First-principles data

trigonal ordered MgSe0.5Te0.5 (P3m1), +2.25% shear strain between [0001] and [1-100] / GGA-PBEsol / energy relative to the unstrained cell 0.524 meV/atom / shear stress 0.251 GPa
Al2AsSb (P3m1), -1% biaxial strain in the (0001) plane / MACE-MPA-0 (machine-learned potential) / energy relative to the unstrained cell 1.918 meV/atom / mean in-plane stress, positive in tension -1.187 GPa
post-perovskite magnesium metagermanate, +2% biaxial strain in the (010) plane, other dimensions held / rMS-RPBEl / energy relative to the unstrained cell 7.474 meV/atom / mean in-plane stress, positive in tension 7.533 GPa
rock-salt burnt lime, -2% biaxial strain in the (111) plane / PET-OMAD-S (machine-learned potential) / energy relative to the unstrained cell 8.181 meV/atom / mean in-plane stress, positive in tension -4.969 GPa
orthorhombic Fr3CsPt2H4 (Amm2), +1.5% biaxial strain in the (100) plane / r²SCAN-L / energy relative to the unstrained cell 0.842 meV/atom / mean in-plane stress, positive in tension 0.481 GPa
GeBi4Te7 (P-3m1), -2.4% uniaxial strain along [11-20], other dimensions held / rVV10 / energy relative to the unstrained cell 4.663 meV/atom / uniaxial stress, positive in tension -1.837 GPa
tetragonal ordered Hf0.5Zr0.5O2 (I-4m2), -0.75% biaxial strain in the (001) plane / r²SCAN / energy relative to the unstrained cell 1.516 meV/atom / mean in-plane stress, positive in tension -2.163 GPa
β-gallium monosulfide (P63/mmc), -2.25% uniaxial strain along [0001], other dimensions held / MACE-MPA-0+D3(BJ) (machine-learned potential) / energy relative to the unstrained cell 1.288 meV/atom / uniaxial stress, positive in tension -0.945 GPa
4H-zinc monosulfide (P63mc), +2.4% uniaxial strain along [11-20], other dimensions held / AM05 / energy relative to the unstrained cell 4.058 meV/atom / uniaxial stress, positive in tension 2.871 GPa
trigonal GeSi2 (P-3m1), +1% biaxial strain in the (0001) plane, other dimensions held / GGA-PBEsol / energy relative to the unstrained cell 2.777 meV/atom / mean in-plane stress, positive in tension 2.095 GPa
triclinic GaPOS3 (P1), +2.4% uniaxial strain along [001] / r²SCAN+rVV10 / energy relative to the unstrained cell 1.160 meV/atom / uniaxial stress, positive in tension 0.760 GPa
stannite Cu2HgGeS4 (I-42m), +2.25% shear strain between [001] and [110] / GGA-PBEsol / energy relative to the unstrained cell 1.189 meV/atom / shear stress 0.870 GPa
trigonal SrSbBiO6 (P312), +1.5% uniaxial strain along [11-20] / PET-OMat-S (machine-learned potential) / energy relative to the unstrained cell 1.415 meV/atom / uniaxial stress, positive in tension 1.925 GPa
triclinic Sc4La3BiO12 (P1), +2% biaxial strain in the (001) plane / GGA-PBEsol / energy relative to the unstrained cell 6.845 meV/atom / mean in-plane stress, positive in tension 4.128 GPa
trigonal MgZn3Se2Te2 (P3m1), -2.4% biaxial strain in the (0001) plane / GGA-PBEsol / energy relative to the unstrained cell 9.526 meV/atom / mean in-plane stress, positive in tension -2.510 GPa
monoclinic LiC2O2 (C2/m), -1% biaxial strain in the (010) plane / GGA-PBEsol / energy relative to the unstrained cell 0.673 meV/atom / mean in-plane stress, positive in tension -0.985 GPa
chalcopyrite CuBSe2, -4.5% biaxial strain in the (100) plane, other dimensions held / PET-OMat-S (machine-learned potential) / energy relative to the unstrained cell 47.91 meV/atom / mean in-plane stress, positive in tension -10.88 GPa
BaCO3 (R3m), +1% biaxial strain in the (0001) plane / MACE-MPA-0+D3(BJ) (machine-learned potential) / energy relative to the unstrained cell 1.014 meV/atom / mean in-plane stress, positive in tension 1.039 GPa
cubic LaSc3S4 (Pm-3m), -1.5% biaxial strain in the (001) plane / MACE-MPA-0 (machine-learned potential) / energy relative to the unstrained cell 6.516 meV/atom / mean in-plane stress, positive in tension -3.582 GPa
tetragonal Cs4TlI4Cl (I4), -0.8% uniaxial strain along [100] / r²SCAN / energy relative to the unstrained cell 0.167 meV/atom / uniaxial stress, positive in tension -0.124 GPa
rhombohedral Mg5ZnO6 (R32), +1% biaxial strain in the (0001) plane / r²SCAN / energy relative to the unstrained cell 1.646 meV/atom / mean in-plane stress, positive in tension 2.529 GPa
α-AgGaO2 (R-3m), -3% uniaxial strain along [0001], other dimensions held / r²SCAN+D4 / energy relative to the unstrained cell 17.57 meV/atom / uniaxial stress, positive in tension -15.55 GPa
tetragonal Rb2SeCl4IBr (I4mm), +2.4% biaxial strain in the (110) plane, other dimensions held / r²SCAN / energy relative to the unstrained cell 3.142 meV/atom / mean in-plane stress, positive in tension 0.606 GPa
K4GaBr5 (I4), +3% biaxial strain in the (001) plane, other dimensions held / r²SCAN / energy relative to the unstrained cell 7.283 meV/atom / mean in-plane stress, positive in tension 1.007 GPa